DFT results

At the r²SCAN level, Cd2GeS4 (101) (space group I-42m, No. 121) shows a surface energy σ of 0.32 J m⁻².

At the r²SCAN level, FeSb3 (space group Im-3) (remark: with spin-orbit coupling) shows an energy above the convex hull of competing phases of 52 meV atom⁻¹.

At the r²SCAN level, BaGeMg3N4 (space group P-1, No. 2) shows a mean atomic volume of 13.6 Å^3/atom.

According to r²SCAN+rVV10, the (010) surface of C8N2F4 (space group P212121) has an ionisation energy of 7.64 eV.

At the r²SCAN+rVV10 level, SiTe (space group Cmc21, No. 36) shows a mass per unit volume of 4.51 g/cc, an energy above the convex hull of competing phases of 58 meV atom⁻¹ and an atomisation energy per atom of 3.68 eV/atom.

At the r²SCAN+rVV10, at 0 K, by one route level, GaO6Y3 (space group Cmc21, No. 36) shows a spontaneous polarization of 32.8 μC cm⁻².

According to G0W0@r²SCAN (with r²SCAN's spin-orbit coupling added), SrGa2Te4 (space group Cccm) has a calculated minimum direct band gap (G0W0+SOC) of 1.57 eV and a calculated energy difference between the lowest direct and fundamental quasiparticle gaps (G₀W₀ including spin–orbit coupling) of 0.34 eV.

At the r²SCAN level, S3Sc4Tl (space group P63/mmc, No. 194) shows a bulk modulus B_0 of 92 GPa.

According to r²SCAN+rVV10, Ta8W (301) (space group I4/mmm, No. 139) has a surface energy σ of 2.96 J m⁻².

According to r²SCAN, ordered Mg0.25Zn0.75Se (space group P-43m, No. 215) has a conduction-band effective mass of 0.15 m_e.

According to r²SCAN, Ru4SiTi3 (310) (space group Im-3m, No. 229) has a surface energy σ of 3.02 J m⁻².

At the HSE06 with spin-orbit coupling where it matters, averaged at 300 K, over all directions level, AgInMgSe3 (space group Cm, No. 8) shows an avg. m_h* at the HSE06 level of 0.73 m_e.

At the r²SCANh level, BaTa2O6 (space group Pbam) shows a magnetization M of 0.00 Bohr magnetons per atom.

According to Boltzmann equation in r²SCAN+rVV10, AgCdInSe3 (space group Cm, No. 8) has a proportion of κ_L due to wave-like phonon tunnelling at 300 K (Boltzmann equation, r2SCAN) of 12.29 %, a max/min LTC anisotropy at 300 K (DFT-r2SCAN + BTE) of 1.53, a minimum over directions of the lattice thermal conductivity κ_l at 300 K from r2SCAN Boltzmann transport of 0.68 W/(m K), an average phonon linewidth-to-frequency ratio at 300 K from the Boltzmann transport equation with r2SCAN of 5.26 %, a lattice thermal conductivity (κ_xx + κ_yy + κ_zz)/3 at 300 K (r2SCAN, BTE) of 0.81 W/(m K) and an average lattice thermal conductivity at 300 K for a grain size of 20 nm (r2SCAN+rVV10) of 0.531 W/(m K).

According to r²SCAN, ScNbSi (space group Pnma) has a mass per unit volume of 5.01 g/cc, an energy above the convex hull of competing phases of 56 meV atom⁻¹, an atomisation energy per atom of 5.68 eV/atom and a density of states at the Fermi energy of 0.72 per eV per atom.

According to r²SCAN, Na2PdH2 (space group I4/mmm) has a modulus of rigidity of 20 GPa and an elastic modulus of 49 GPa.

According to r²SCAN, MnS6Ti2 (space group P-3m1, No. 164) has a bulk modulus B_0 of 30 GPa.

At the r²SCAN with the coupling to phonons level, Pt2Ge (space group I4/mmm) shows an electronic heat capacity coefficient γ_el (r2SCAN functional) of 2.35 mJ/(mol K²).

At the r²SCAN level, AsSTh (space group P4/nmm, No. 129) shows a V_zz(As) of -21.05 10²¹ V/m², a η_Q(As) of 0.00, a zero-field NQR frequency ν_NQR of ⁷⁵As of 79.1 MHz and an arsenic-75 nuclear quadrupole coupling of 158.3 MHz.

At the r²SCAN level, the (001) surface of Hf3RhO (space group Cmcm) shows a work function of 3.24 eV.

According to PBE0, o-HfO2 (space group Pca21, No. 29) has a calculated minimum vertical gap between the valence and conduction bands of 7.11 eV, a calculated band gap with SOC of 6.81 eV, a mass per unit volume of 10.46 g/cc and an energy above the convex hull of competing phases of 23 meV atom⁻¹. Experiment gives HfO2 (monoclinic, P21/c) a band gap of 5.8 eV. Experiment gives HfO2 (phase not stated) a smallest direct gap of 5.9 eV. Experiment gives HfO2 (tetragonal, P42/nmc) a density of 10.01 g/cm³ (theoretical density).

At the r²SCAN level, Hg2Sr5 (space group C2/c, No. 15) shows a width of the transparency window above the lowest plasmon of 0.00 eV, a width of the photon-energy interval showing hyperbolic behaviour of 0.00 eV, a CIELAB chroma of 1, a perceptual lightness L* of 79, a colour coordinate a* of 1 and a b* color value (+ yellow, − blue) of 0.0.

According to HSE, monoclinic O7Pr2Ti2 (remark: 4f levels left out) has a calculated electronic band gap of 4.52 eV.

At the r²SCAN level, AsAu4Cd10 (space group R-3m, No. 166) shows a modulus of rigidity of 8 GPa and an elastic modulus of 24 GPa.

According to r²SCAN+rVV10, In2AlBi3 (space group I-4m2) has an enthalpy of formation of -0.01 eV/atom.

According to strained cells' levels (r²SCAN, without spin-orbit coupling), Bi3ScS6 (space group P21/m) (temperature: 600, bands: hse06, carriers: holes, doping: 19) has a DP constant for holes of 0.9 eV.

At the HSE level, B2CaO6Zr (space group R-3, No. 148) shows an a-axis lattice thermal conductivity at 300 K (BTE, HSE06) of 7.72 W/(m K), a phononic thermal conductivity κ_ph parallel to the crystallographic b axis at 300 K from the BTE at the HSE06 level of 7.72 W/(m K), a component of the lattice thermal conductivity tensor along c at 300 K (DFT-HSE06, BTE) of 4.84 W/(m K), a cutoff MFP giving half of the total lattice thermal conductivity at 300 K by the BTE with the HSE06 hybrid functional of 22.9 nm, a mean lattice contribution to the thermal conductivity at 300 K with all elements monoisotopic (Boltzmann equation, HSE06) of 6.92 W/(m K) and a relative contribution of four-phonon processes to the scattering of heat-carrying modes at 300 K, from the Boltzmann transport equation with HSE06 of 5.3 %.

At the Boltzmann equation in r²SCAN+U, with Mn's mass set to 13.9 level, Mn(IO3)2 (space group P21) (temperature: 300, mass of: Mn, mass: 13.9) (remark: without scattering by spins) shows a Tr(κ_ph)/3 at T = 300 K from the phonon Boltzmann equation at the r2SCAN+U level, with one atomic species assigned a different mass of 2.07 W/(m K), a lattice thermal conductivity along the most conductive direction at 300 K from the Boltzmann transport equation (r2SCAN+U, atomic mass of one element changed) of 2.54 W/(m K), a κ_lat along the lowest-conductivity axis (T = 300 K, BTE, r²SCAN+U, mass of one atomic species changed) of 1.31 W/(m K), a lattice thermal conductivity anisotropy ratio κ_max/κ_min at 300 K (BTE, r2SCAN+U, one element's mass changed) of 1.94, a r2SCAN+U BTE mean phonon thermal conductivity κ_ph at 300 K with no isotope disorder and the mass of one element substituted of 2.07 W/(m K) and a κ_L along a at 300 K (r2SCAN+U BTE, one element's mass changed) of 2.53 W/(m K).

At the r²SCAN+U level, CoLi8O6 (space group P63cm, No. 185) shows a mean atomic volume of 9.3 Å^3/atom.

At the r²SCAN+rVV10 level, BaLaO (space group P4/nmm, No. 129) shows a mean atomic volume of 38.4 Å^3/atom.

According to DD-RSH-CAM with spin-orbit coupling, Cu2CdSiS4 (space group Pmn21) has an offset of the lowest direct gap above the band gap calculated with DD-RSH-CAM of 0.00 eV.

At the r²SCAN level, Nb3NiSe6 (space group P6322, No. 182) shows a modulus of rigidity of 54 GPa and an elastic modulus of 130 GPa.